Ga4Lu3InO12 in R3 was studied in SevenNet-l3i5 (machine-learned potential), where its ΔH_f equals -2.4 eV per atom.